Relaxed structures from a DFT study of interstitial Cr in BiSbTe3 (P2/m)

They can include metastable forms and reference structures, such as a clean host or a free molecule. Learned potentials proposed many of the starting structures, and made any amorphous part.

A periodic cell (Bi10CrSb10Te30, charge +2, atomic moments summing to 3.4 μB), relaxed in r2SCAN+rVV10:
51
Lattice="-7.5259 8.6777 0.0044 5.0161 4.3389 10.3884 2.5098 8.6777 -10.3928" pbc="T T T"
Sb 1.283 10.863 -8.602
Bi -2.529 12.979 -8.37
Te 0.11 12.965 -6.767
Te 0.138 8.734 -6.726
Te 3.678 10.87 -6.657
Te -3.758 15.165 -6.617
Cr 1.28 10.876 -5.178
Te -1.208 6.486 -3.773
Te -1.223 15.224 -3.75
Te -1.129 10.851 -3.714
Te -5.08 13.036 -3.674
Te 2.443 8.747 -3.604
Te 2.404 12.982 -3.648
Sb 1.195 6.453 -2.006
Bi -2.474 8.606 -1.988
Sb -6.226 10.84 -1.988
Bi 5.11 12.978 -2.017
Bi -2.508 13.088 -1.977
Sb 1.165 15.218 -1.997
Bi -2.455 17.41 -1.994
Sb 1.266 10.847 -1.78
Te 0.023 4.375 -0.022
Te -3.743 6.547 0.019
Te 0.021 8.661 0.044
Te -3.744 10.859 0.015
Te 3.8 10.871 0.04
Te 0.007 13.048 0.048
Te -3.744 15.176 0.012
Te 3.762 15.179 -0.025
Te 0.014 17.365 0.007
Bi 2.514 4.437 2.029
Sb -1.159 6.587 2.012
Bi -4.969 8.621 2.015
Sb 6.39 10.837 2.008
Sb -1.25 10.874 2.009
Bi 2.46 13.076 2.045
Sb -1.254 15.195 2.041
Bi 2.532 8.753 2.095
Te -2.4 8.675 3.701
Te 5.145 8.69 3.717
Te -2.419 13.007 3.718
Te 1.241 6.553 3.8
Te 1.229 10.884 3.789
Te 1.214 15.21 3.796
Te 3.83 6.494 6.628
Te -3.687 10.84 6.617
Te -0.092 8.681 6.69
Te -0.045 13.041 6.693
Bi 2.526 8.623 8.323
Sb -1.222 10.856 8.354
Te -2.477 12.999 10.366

A periodic cell (Bi10CrSb10Te30, charge +2, atomic moments summing to 3.3 μB), relaxed in r2SCAN+rVV10 with forces of up to 0.19 eV/Å left:
51
Lattice="-7.5259 8.6777 0.0044 5.0161 4.3389 10.3884 2.5098 8.6777 -10.3928" pbc="T T T"
Bi -2.479 13.008 -8.581
Sb 1.34 10.726 -8.433
Te 0.173 8.591 -6.714
Te -0.015 13.003 -6.698
Te -3.776 15.142 -6.707
Te 3.743 10.803 -6.648
Cr -2.466 13.05 -5.234
Te -1.152 6.509 -3.756
Te -1.205 15.127 -3.752
Te 2.406 8.724 -3.686
Te -1.17 10.869 -3.711
Te -4.947 13.007 -3.7
Te 2.441 12.977 -3.714
Bi -2.507 8.645 -2.059
Bi 5.101 12.973 -2.115
Bi -2.539 17.331 -2.052
Sb 1.257 6.557 -1.965
Sb -6.222 10.773 -1.986
Sb 1.301 10.866 -1.969
Sb 1.341 15.096 -1.964
Bi -2.462 13.005 -1.838
Te 3.802 15.131 -0.069
Te -0.023 17.315 -0.057
Te 0.04 4.318 -0.005
Te -3.714 6.514 -0.027
Te 0.035 8.601 -0.002
Te -7.487 8.727 0.008
Te -3.732 10.809 0.022
Te 3.792 10.829 -0.009
Te 0.084 13.02 0.05
Te -3.726 15.199 0.059
Sb 6.28 10.775 1.935
Bi 2.489 4.328 2.044
Sb -1.226 6.56 2.002
Bi -4.924 8.683 2.042
Sb -1.245 15.226 1.958
Bi 2.498 8.685 2.097
Sb -1.192 10.908 2.069
Bi 2.6 13.024 2.053
Te -2.359 8.687 3.714
Te 5.151 8.676 3.693
Te -2.392 13.013 3.693
Te 1.222 6.485 3.783
Te 1.253 10.872 3.794
Te 1.286 15.219 3.765
Te 3.873 6.492 6.6
Te -3.688 10.788 6.591
Te -0.035 8.642 6.696
Te -0.07 12.978 6.676
Bi 2.618 8.648 8.338
Sb -1.226 10.75 8.308

A periodic cell (Bi10CrSb10Te30, charge +1, atomic moments summing to 4 μB), relaxed in r2SCAN+rVV10 with forces of up to 0.15 eV/Å left:
51
Lattice="-7.5259 8.6777 0.0044 5.0161 4.3389 10.3884 2.5098 8.6777 -10.3928" pbc="T T T"
Sb 1.323 10.85 -8.549
Bi -2.488 12.997 -8.392
Te 0.123 8.657 -6.759
Te 0.157 12.974 -6.761
Te -3.745 15.18 -6.657
Cr 1.32 10.79 -5.289
Te -1.17 6.489 -3.794
Te -1.146 10.842 -3.751
Te -1.157 15.195 -3.777
Te 2.471 8.729 -3.668
Te -5.051 13.037 -3.709
Te 2.491 13.001 -3.678
Sb 1.244 6.451 -2.01
Bi -2.443 8.623 -2.031
Sb -6.205 10.837 -2.028
Bi 5.139 12.997 -2.045
Bi -2.469 13.051 -2.02
Sb 1.26 15.184 -2.03
Bi -2.398 17.388 -2.043
Sb 1.293 10.851 -1.875
Te 0.059 4.35 -0.032
Te -3.688 6.508 -0.01
Te -7.445 8.666 -0.034
Te 0.052 8.667 0.003
Te -3.704 10.851 -0.02
Te 3.833 10.859 -0.019
Te 0.04 13.033 -0.014
Te -3.723 15.199 -0.03
Te 3.82 15.179 -0.026
Te 0.063 17.359 -0.022
Sb 6.397 10.835 1.949
Bi 2.568 4.406 1.976
Sb -1.129 6.573 1.973
Bi -4.941 8.647 1.984
Bi 2.568 8.722 2.032
Sb -1.206 10.87 1.993
Bi 2.498 13.043 1.997
Sb -1.202 15.201 1.993
Te 1.292 2.18 3.716
Te -2.36 8.671 3.674
Te 5.176 8.676 3.669
Te -2.377 13.02 3.677
Te 1.283 6.529 3.75
Te 1.26 10.861 3.752
Te 1.249 15.194 3.751
Te 3.865 6.502 6.595
Te -3.638 10.852 6.602
Te -0.035 8.683 6.668
Te -0.018 13.031 6.672
Bi 2.566 8.641 8.316
Sb -1.182 10.842 8.354

A periodic cell (Bi10CrSb10Te30, charge -1, atomic moments summing to 2.8 μB), relaxed in r2SCAN+rVV10:
51
Lattice="-7.5259 8.6777 0.0044 5.0161 4.3389 10.3884 2.5098 8.6777 -10.3928" pbc="T T T"
Te 2.491 8.666 -10.338
Sb 1.227 10.823 -8.406
Bi -2.555 13.008 -8.321
Te 0.083 8.641 -6.707
Te -0.008 12.863 -6.625
Te 3.661 10.915 -6.531
Te -3.911 15.072 -6.518
Te -1.186 6.483 -3.809
Te -1.209 10.867 -3.785
Te 2.407 8.679 -3.659
Te -5.117 12.959 -3.654
Te 2.414 13.05 -3.66
Te -1.25 15.14 -3.72
Bi -2.492 8.65 -2.161
Sb 1.235 6.442 -1.992
Sb 1.237 10.841 -1.986
Bi -2.515 12.971 -2.009
Bi 5.033 12.999 -1.995
Sb 1.233 15.138 -1.99
Bi -2.506 17.327 -2.003
Sb -6.324 10.823 -1.899
Te 0.078 8.649 -0.066
Te 0.069 13.131 -0.103
Te -0.018 4.341 0.031
Te 3.733 6.481 0.015
Te -3.772 6.555 0.026
Te -3.801 10.835 0.021
Te 3.742 10.834 0.004
Te 3.762 15.221 -0.011
Te -0.017 17.352 0.019
Cr -2.342 8.736 1.186
Sb -1.115 11.08 1.938
Sb 6.271 10.818 1.975
Bi 2.517 13.026 2.015
Sb -1.258 15.212 1.985
Bi 2.474 4.345 2.086
Bi 2.501 8.673 2.065
Sb -1.227 6.38 2.23
Bi -5.172 8.644 2.277
Te 5.092 8.641 3.689
Te -2.437 12.969 3.71
Te 1.246 10.863 3.776
Te 1.191 15.157 3.758
Te 1.312 6.528 3.877
Te -2.529 8.461 3.895
Te 3.798 6.497 6.652
Te -0.037 8.842 6.678
Te -3.747 10.832 6.659
Te -0.127 13.068 6.718
Bi 2.502 8.674 8.349
Sb -1.245 10.844 8.404

A periodic cell (Bi10CrSb10Te30, charge -1, atomic moments summing to 2.8 μB), relaxed in r2SCAN+rVV10:
51
Lattice="-7.5259 8.6777 0.0044 5.0161 4.3389 10.3884 2.5098 8.6777 -10.3928" pbc="T T T"
Sb 1.25 10.847 -8.428
Bi -2.508 13.059 -8.367
Te 0.051 8.658 -6.706
Te 0.074 13.021 -6.713
Te -3.821 15.198 -6.64
Te 3.578 10.742 -6.522
Te -1.181 10.835 -3.823
Te -5.103 13.002 -3.77
Te -1.21 15.243 -3.801
Te -1.22 6.517 -3.714
Te 2.399 8.625 -3.664
Te 2.407 13.047 -3.676
Te -1.266 19.488 -3.719
Bi -2.52 12.994 -2.19
Sb -6.262 10.863 -2.071
Bi -2.545 8.688 -2.044
Sb 1.223 10.803 -2.02
Bi 5.01 13.011 -2.009
Sb 1.222 15.213 -2.003
Bi -2.534 17.309 -2.002
Sb 1.191 6.494 -1.917
Te 0.053 8.593 -0.084
Te 0.044 13.007 -0.08
Te 0.052 17.466 -0.085
Te -0.02 0.033 0.011
Te -0.001 4.321 0.03
Te -3.79 6.579 0.006
Te 3.733 10.838 0.01
Te -3.768 10.936 0.008
Te 3.725 15.193 0.001
Te -3.768 15.119 0.058
Cr -2.309 13.008 1.349
Sb -1.285 6.516 1.97
Sb -1.11 10.652 1.969
Sb 6.274 10.901 1.976
Bi 2.489 13.037 2.045
Sb -1.119 15.388 1.998
Bi -5.051 8.738 2.056
Bi 2.515 8.683 2.058
Bi 2.373 4.366 2.396
Te -2.472 8.66 3.7
Te 5.088 8.68 3.72
Te 1.235 10.865 3.785
Te 1.245 15.202 3.783
Te 1.093 6.642 3.863
Te -2.652 12.987 3.988
Te -0.039 13.11 6.642
Te 3.763 6.555 6.668
Te -0.096 8.74 6.747
Bi 2.533 8.69 8.442
Sb -1.31 10.822 8.405

A periodic cell (Bi10CrSb10Te30, charge +2, atomic moments summing to 3.4 μB), relaxed in r2SCAN+rVV10:
51
Lattice="-7.5259 8.6777 0.0044 5.0161 4.3389 10.3884 2.5098 8.6777 -10.3928" pbc="T T T"
Te 2.497 8.701 -10.356
Sb 1.234 10.845 -8.355
Bi -2.512 13.081 -8.315
Te 0.065 8.661 -6.689
Te 0.106 13.024 -6.688
Te 3.707 10.865 -6.605
Te -3.81 15.212 -6.618
Te -1.195 6.488 -3.793
Te -1.205 10.826 -3.777
Te -1.222 15.15 -3.796
Te 2.442 8.692 -3.714
Te -5.123 13.007 -3.714
Te 2.42 13.031 -3.697
Bi -2.509 12.951 -2.081
Sb 1.273 6.501 -2.048
Bi -2.439 8.625 -2.039
Sb 1.274 10.83 -2.004
Sb -6.373 10.852 -2.019
Bi 4.993 13.085 -1.998
Sb 1.176 15.118 -2.016
Bi -2.495 17.267 -2.016
Te 0.001 4.337 0
Te -3.746 6.525 0.031
Te 3.762 6.528 -0.006
Te 0.014 8.655 -0.046
Te -3.782 10.828 -0.037
Te 3.764 10.848 -0.007
Te 0.002 13.041 -0.043
Te 3.764 15.162 -0.008
Te -0.002 17.331 0.029
Sb -1.248 10.851 1.774
Bi 2.473 4.29 2.001
Sb -1.148 6.475 1.99
Bi 2.531 8.611 1.989
Bi -5.085 8.73 2.038
Sb 6.25 10.863 1.987
Bi 2.491 13.099 2.004
Sb -1.182 15.248 2.012
Te -2.419 12.956 3.617
Te -2.386 8.725 3.65
Te 5.103 8.664 3.685
Te 1.147 10.852 3.72
Te 1.241 6.474 3.753
Te 1.221 15.217 3.782
Cr -1.263 10.837 5.189
Te 3.775 6.537 6.622
Te -3.659 10.838 6.665
Te -0.12 12.966 6.726
Te -0.091 8.734 6.771
Bi 2.543 8.725 8.382
Sb -1.269 10.831 8.609

A periodic cell (Bi10CrSb10Te30, charge -1, atomic moments summing to 2.8 μB), relaxed in r2SCAN+rVV10:
51
Lattice="-7.5259 8.6777 0.0044 5.0161 4.3389 10.3884 2.5098 8.6777 -10.3928" pbc="T T T"
Sb 1.24 10.838 -8.443
Bi -2.537 13.058 -8.357
Te 0.082 8.667 -6.731
Te 0.039 12.97 -6.713
Te 3.622 10.967 -6.556
Te -3.932 15.072 -6.541
Te -1.175 6.486 -3.843
Te -1.195 10.899 -3.827
Te 2.416 8.695 -3.702
Te -5.112 12.953 -3.686
Te 2.422 13.073 -3.671
Te -1.242 15.152 -3.747
Bi -2.501 8.651 -2.207
Sb 1.237 6.453 -2.044
Sb 1.233 10.862 -2.026
Bi -2.519 12.967 -2.031
Bi 5.048 13.018 -1.983
Sb 1.216 15.154 -2.002
Bi -2.506 17.342 -2.03
Sb -6.319 10.818 -1.934
Te 0.05 4.263 -0.094
Te 0.069 8.656 -0.108
Te 0.059 13.109 -0.102
Te 3.742 6.491 -0.013
Te -3.767 6.577 -0.021
Te -3.763 10.782 0.023
Te 3.74 10.845 -0.02
Te 3.748 15.243 -0.02
Te -0.012 17.378 -0.015
Te 0.007 21.675 0.009
Cr -2.301 8.657 1.279
Sb 6.28 10.838 1.937
Bi 2.516 4.338 2.033
Sb -1.11 6.301 1.963
Bi 2.507 8.689 2.025
Sb -1.108 11.037 1.974
Bi 2.52 13.044 1.996
Sb -1.241 15.224 1.954
Bi -5.139 8.69 2.363
Te 5.081 8.644 3.658
Te -2.43 13.006 3.696
Te 1.203 15.178 3.726
Te 1.251 6.52 3.771
Te 1.257 10.852 3.761
Te -2.606 8.623 3.934
Te 3.809 6.507 6.644
Te -0.033 8.773 6.632
Te -3.752 10.877 6.646
Te -0.078 13.007 6.614
Bi 2.485 8.679 8.318
Sb -1.242 10.857 8.319

A periodic cell (Bi10CrSb10Te30, charge +1, atomic moments summing to 4 μB), relaxed in r2SCAN+rVV10:
51
Lattice="-7.5259 8.6777 0.0044 5.0161 4.3389 10.3884 2.5098 8.6777 -10.3928" pbc="T T T"
Te 2.487 8.7 -10.378
Sb 1.24 10.859 -8.374
Bi -2.504 13.066 -8.336
Te 0.07 8.669 -6.697
Te 0.1 13.018 -6.689
Te 3.697 10.851 -6.621
Te -3.82 15.203 -6.615
Te -1.185 6.501 -3.777
Te -1.2 10.831 -3.783
Te -1.226 15.165 -3.777
Te 2.441 8.681 -3.704
Te -5.117 13.01 -3.71
Te 2.417 13.03 -3.697
Bi -2.513 12.965 -2.063
Sb 1.27 6.489 -2.024
Bi -2.439 8.648 -2.032
Sb -6.337 10.843 -2.01
Sb 1.264 10.827 -2.017
Bi 4.997 13.053 -1.999
Sb 1.183 15.122 -1.997
Bi -2.503 17.293 -2.006
Te 0 4.335 -0.003
Te -3.75 6.522 0.012
Te 0.021 8.654 -0.029
Te -3.777 10.83 -0.018
Te 3.762 10.846 -0.007
Te -0.001 13.025 -0.03
Te -3.745 15.17 0.004
Te 3.744 15.198 -0.013
Te -0.002 17.344 0.021
Sb -1.245 10.845 1.837
Bi 2.463 4.307 2.008
Sb -1.188 6.5 1.996
Bi 2.529 8.639 1.985
Bi -5.089 8.706 2.027
Sb 6.26 10.866 1.997
Bi 2.502 13.077 1.998
Sb -1.187 15.243 1.991
Te -2.411 12.959 3.64
Te 1.222 6.501 3.75
Te -2.431 8.683 3.65
Te 5.108 8.663 3.682
Te 1.21 10.847 3.711
Te 1.224 15.208 3.767
Cr -1.258 10.837 5.189
Te 3.796 6.518 6.627
Te -0.099 8.726 6.746
Te -3.724 10.843 6.669
Te -0.079 13.002 6.728
Bi 2.553 8.707 8.374
Sb -1.269 10.844 8.543

A periodic cell (Bi10CrSb10Te30, charge +3, atomic moments summing to 2.7 μB), relaxed in r2SCAN+rVV10:
51
Lattice="-7.5259 8.6777 0.0044 5.0161 4.3389 10.3884 2.5098 8.6777 -10.3928" pbc="T T T"
Sb 1.256 10.75 -8.413
Bi -2.418 13.007 -8.347
Te 0.081 8.677 -6.684
Te 0.154 12.921 -6.706
Te -3.732 15.263 -6.667
Te 3.778 10.762 -6.643
Cr -2.507 17.35 -5.2
Te -1.168 6.515 -3.805
Te -1.184 10.884 -3.771
Te -1.259 15.269 -3.759
Te 2.572 8.68 -3.687
Te -5.137 12.98 -3.717
Te 2.36 13.11 -3.7
Te -1.281 19.449 -3.742
Bi -2.427 8.669 -2.063
Sb -6.3 10.763 -2.067
Bi -2.586 12.989 -2.056
Bi 4.933 13.024 -2.059
Sb 1.247 6.417 -1.984
Sb 1.2 10.951 -1.985
Sb 1.266 15.279 -1.991
Bi -2.514 17.364 -1.781
Te -3.756 6.483 -0.082
Te -3.734 10.893 -0.057
Te 7.472 12.992 -0.065
Te 0.012 4.393 -0.003
Te 3.741 6.46 0.042
Te 0.002 8.675 -0.008
Te -0.006 12.96 -0.008
Te 3.766 15.183 -0.008
Te 0.063 17.38 0.046
Te 3.762 10.874 0.07
Bi -5.002 8.672 1.772
Bi 2.595 4.364 2.045
Sb -1.194 6.401 1.976
Sb -1.243 10.937 1.971
Sb 6.214 10.905 1.95
Bi 2.432 8.687 2.051
Bi 2.435 13.035 2.095
Sb -1.22 15.269 2.053
Te -2.565 8.67 3.679
Te 5.098 8.683 3.679
Te -2.379 13.053 3.711
Te 1.193 6.471 3.758
Te 1.17 10.84 3.796
Te 1.226 15.236 3.792
Te 3.794 6.457 6.582
Te -0.079 8.674 6.67
Te -0.075 13.01 6.692
Bi 2.586 8.657 8.284
Sb -1.194 10.789 8.418

A periodic cell (Bi20CrSb20Te60, charge -1, atomic moments summing to 2.8 μB), relaxed in r2SCAN+rVV10:
101
Lattice="10.0357 4.3389 -10.3972 -2.5098 13.0166 10.3928 12.5419 4.3389 10.384" pbc="T T T"
Te 7.649 4.302 -6.721
Te 11.246 6.502 -6.653
Te 9.986 4.404 -3.679
Te 6.462 6.529 -3.697
Te 13.872 6.533 -3.734
Te 10.009 8.695 -3.647
Bi 5.086 4.363 -2.022
Bi 12.575 8.675 -2
Sb 8.813 6.511 -1.944
Sb 16.275 6.529 -1.927
Sb 8.833 10.825 -1.924
Te 3.768 2.174 -0.023
Te 7.533 4.341 -0.003
Te 3.748 6.503 -0.02
Te 11.345 6.502 0.049
Te 7.501 8.686 0.009
Te 18.809 10.835 0.018
Te 11.216 10.852 -0.035
Te 7.508 13.001 -0.003
Te 15.049 8.68 0.065
Sb 13.738 11.002 1.94
Bi 2.508 4.337 2.012
Bi 10.033 4.319 2.017
Sb 6.271 6.486 1.976
Sb 13.798 6.469 2.021
Bi 2.491 8.667 2.011
Bi 9.992 8.671 2.014
Sb 6.265 10.83 1.98
Sb 21.354 10.848 1.982
Bi 9.981 13.035 2.03
Bi 17.575 13.034 2.041
Sb 6.267 15.138 2.011
Sb 13.829 15.24 1.954
Bi 10.036 17.348 2.022
Bi 17.571 8.663 2.072
Te 12.603 13.057 3.644
Te 5.082 4.313 3.673
Te 1.192 6.487 3.745
Te 8.675 6.481 3.716
Te 5.072 8.653 3.677
Te 5.079 13.003 3.698
Te 20.172 13.027 3.659
Te 16.228 15.192 3.739
Te 12.62 17.358 3.666
Te 16.24 6.487 3.793
Te 8.704 10.843 3.75
Te 8.726 15.189 3.759
Te 12.39 8.277 3.868
Te 16.73 10.859 3.997
Cr 14.146 10.241 4.47
Te 3.836 10.846 6.638
Te 11.372 10.823 6.6
Te 7.484 13.094 6.644
Te 3.833 15.2 6.627
Te 11.354 15.222 6.625
Te 18.804 15.197 6.585
Te 7.451 4.33 6.737
Te 11.301 6.415 6.699
Te 3.834 6.499 6.657
Te 7.453 8.645 6.718
Te -0.067 8.662 6.71
Te 14.981 8.72 6.713
Te 14.959 13.01 6.678
Te 14.956 17.395 6.73
Bi 2.518 8.683 8.346
Bi 2.516 13.012 8.346
Bi 10.022 13.024 8.294
Bi 17.575 13.054 8.313
Sb 6.292 15.15 8.34
Bi 17.57 17.312 8.331
Bi 10.007 4.291 8.425
Sb 13.732 6.421 8.439
Sb 6.257 6.478 8.423
Bi 10.041 8.654 8.363
Sb -1.268 10.809 8.39
Sb 6.246 10.76 8.447
Sb 13.786 10.877 8.429
Sb 13.771 15.219 8.389
Bi 10.042 17.365 8.353
Te 5.055 8.739 10.351
Te 12.542 8.665 10.377
Te 1.259 10.849 10.38
Te 8.789 10.847 10.369
Te -2.495 13.007 10.385
Te 5.032 13.036 10.353
Te 12.543 13.005 10.363
Te 8.787 15.173 10.367
Te 16.291 15.174 10.389
Te 12.543 17.325 10.394
Te 16.287 19.481 10.442
Sb 11.318 10.842 12.361
Bi 7.517 13.014 12.403
Sb 11.303 15.142 12.382
Sb 3.771 15.178 12.356
Bi 15.01 17.349 12.431
Te 10.093 12.976 14.07
Te 13.715 15.146 14.146
Te 6.197 15.166 14.127
Te 10.104 17.263 14.065
Te 8.832 15.177 17.044
Te 12.453 17.339 17.095

A periodic cell (Bi20CrSb20Te60, charge +2, atomic moments summing to 3.3 μB), relaxed in r2SCAN+rVV10:
101
Lattice="10.0357 4.3389 -10.3972 -2.5098 13.0166 10.3928 12.5419 4.3389 10.384" pbc="T T T"
Te 7.591 4.341 -6.675
Te 11.218 6.502 -6.629
Te 13.903 6.534 -3.786
Te 9.981 4.36 -3.708
Te 6.335 6.525 -3.744
Te 9.959 8.691 -3.683
Bi 12.56 8.698 -2.059
Bi 5.024 4.345 -2.038
Sb 8.763 6.526 -1.985
Sb 16.324 6.622 -2.014
Sb 8.818 10.868 -1.952
Te 15.082 8.664 -0.057
Te 3.76 2.175 0.014
Te 7.526 4.338 -0.013
Te 3.749 6.509 0.001
Te 11.303 6.511 -0.007
Te 7.526 8.683 0.007
Te 11.291 10.845 -0.02
Te 7.518 17.345 0.016
Te 7.574 13.016 0.05
Sb 13.779 15.24 1.943
Bi 10.052 4.367 1.98
Sb 6.288 6.495 1.98
Sb 13.821 6.531 1.988
Bi 10.027 8.675 2.032
Sb 21.345 10.8 1.98
Sb 13.822 10.89 2.028
Bi 17.574 13.013 1.984
Sb 6.294 15.177 2.045
Bi 10.009 17.35 2.036
Bi 2.491 4.322 2.052
Bi 2.455 8.648 2.081
Bi 17.547 8.69 2.07
Sb 6.285 10.819 2.052
Bi 10.031 13.011 2.074
Te 5.093 4.328 3.676
Te 8.716 6.494 3.739
Te 5.071 8.662 3.702
Te 12.618 8.701 3.685
Te 5.087 13.011 3.728
Te 12.643 13.037 3.685
Te 20.132 13.001 3.684
Te 16.261 15.226 3.687
Te 12.613 17.362 3.679
Te 1.148 6.486 3.78
Te 16.232 6.525 3.777
Te 8.726 10.837 3.782
Te 16.25 10.888 3.759
Te 8.728 15.188 3.786
Cr 17.557 17.354 5.187
Te 3.833 6.519 6.623
Te 11.343 6.47 6.62
Te 3.812 10.849 6.601
Te 11.362 10.835 6.602
Te 3.817 15.2 6.606
Te 11.398 15.184 6.618
Te 7.46 4.356 6.693
Te -0.072 8.676 6.708
Te 7.459 8.678 6.667
Te 14.975 8.658 6.693
Te 7.456 13.025 6.658
Te 14.98 12.974 6.71
Te 18.842 15.221 6.662
Te 15.131 17.348 6.683
Sb 13.771 6.47 8.35
Bi 10.046 8.669 8.307
Sb 6.247 10.86 8.34
Bi 2.51 13.027 8.313
Bi 10.049 13.023 8.298
Sb 6.258 15.219 8.334
Bi 10.087 17.388 8.306
Bi 10.018 4.346 8.394
Sb 6.248 6.557 8.397
Bi 2.532 8.687 8.351
Sb -1.24 10.799 8.442
Sb 13.771 10.827 8.392
Bi 17.54 12.991 8.399
Sb 13.789 15.07 8.436
Bi 17.56 17.34 8.581
Te 8.796 10.83 10.338
Te 4.968 13.021 10.334
Te 12.547 13.043 10.342
Te 8.795 15.217 10.332
Te 8.778 6.51 10.387
Te 5.023 8.692 10.37
Te 12.51 8.693 10.434
Te 1.253 10.85 10.392
Te 16.289 15.158 10.44
Te 12.537 17.332 10.43
Te 16.286 19.545 10.432
Bi 7.522 13.034 12.19
Sb 3.724 15.169 12.339
Sb 11.294 15.305 12.336
Sb 11.268 10.737 12.392
Bi 15.035 17.353 12.474
Te 9.95 13.026 14.089
Te 6.242 15.153 14.109
Te 10.102 17.4 14.062
Te 13.686 15.192 14.155
Te 8.82 15.148 17.083
Te 12.439 17.34 17.084

A periodic cell (Bi20CrSb20Te60, charge +1, atomic moments summing to 4 μB), relaxed in r2SCAN+rVV10:
101
Lattice="10.0357 4.3389 -10.3972 -2.5098 13.0166 10.3928 12.5419 4.3389 10.384" pbc="T T T"
Te 7.592 4.35 -6.682
Te 11.221 6.512 -6.633
Te 6.332 6.519 -3.751
Te 13.886 6.523 -3.771
Te 9.971 4.352 -3.703
Te 9.962 8.688 -3.682
Bi 5.027 4.344 -2.036
Sb 8.76 6.517 -1.99
Sb 16.306 6.561 -1.991
Bi 12.559 8.688 -2.042
Sb 8.812 10.865 -1.963
Te 3.762 2.165 0.003
Te 7.527 4.337 -0.013
Te 3.754 6.505 -0.001
Te 11.296 6.513 -0.005
Te 7.524 8.683 0.007
Te 15.062 8.686 -0.014
Te 11.29 10.853 -0.009
Te 7.558 13.021 0.037
Te 7.518 17.347 0.004
Bi 2.492 4.331 2.036
Bi 10.05 4.356 1.999
Sb 6.291 6.502 1.984
Sb 13.814 6.521 1.992
Bi 10.024 8.675 2.031
Sb 6.284 10.834 2.031
Sb 21.341 10.832 1.986
Sb 13.822 10.865 2
Bi 17.577 13.011 2.003
Sb 6.287 15.191 2.033
Sb 13.775 15.213 1.957
Bi 10.008 17.356 2.033
Bi 2.472 8.657 2.065
Bi 17.541 8.691 2.062
Bi 10.034 13.014 2.072
Te 5.089 4.33 3.676
Te 8.719 6.498 3.745
Te 5.08 8.666 3.697
Te 12.617 8.692 3.685
Te 5.082 13.019 3.713
Te 12.633 13.038 3.688
Te 20.139 13.012 3.685
Te 16.261 15.219 3.725
Te 12.607 17.362 3.682
Te 1.164 6.495 3.766
Te 16.232 6.521 3.772
Te 8.72 10.843 3.775
Te 16.242 10.878 3.759
Te 8.72 15.194 3.78
Cr 17.556 17.351 5.189
Te 3.83 6.507 6.626
Te 11.351 6.479 6.621
Te 3.822 10.842 6.608
Te 11.359 10.836 6.608
Te 3.82 15.192 6.613
Te 11.377 15.187 6.621
Te 7.454 4.344 6.693
Te -0.066 8.673 6.706
Te 7.459 8.668 6.676
Te 14.976 8.667 6.694
Te 7.459 13.017 6.674
Te 14.979 13.002 6.7
Te 18.855 15.205 6.653
Te 15.041 17.354 6.715
Bi 10.051 8.665 8.317
Bi 2.507 13.022 8.316
Bi 10.054 13.017 8.321
Bi 10.068 17.378 8.322
Bi 10.016 4.345 8.375
Sb 6.253 6.525 8.392
Sb 13.772 6.491 8.377
Bi 2.534 8.679 8.354
Sb -1.236 10.822 8.429
Sb 6.255 10.843 8.355
Sb 13.778 10.836 8.387
Bi 17.542 13.001 8.379
Sb 13.783 15.141 8.414
Sb 6.257 15.201 8.356
Bi 17.57 17.348 8.534
Te 4.984 13.014 10.35
Te 8.778 6.509 10.388
Te 5.023 8.688 10.383
Te 12.531 8.671 10.392
Te 1.252 10.848 10.392
Te 8.79 10.829 10.353
Te 12.538 13.02 10.376
Te 8.793 15.205 10.352
Te 16.289 15.169 10.42
Te 12.543 17.354 10.396
Te 16.292 19.545 10.419
Bi 7.513 13.025 12.239
Sb 11.287 10.797 12.37
Sb 3.73 15.171 12.351
Sb 11.3 15.232 12.358
Bi 15.028 17.358 12.452
Te 10.04 13.018 14.057
Te 6.228 15.167 14.121
Te 10.104 17.371 14.072
Te 13.707 15.187 14.151
Te 8.819 15.152 17.046
Te 12.451 17.334 17.082
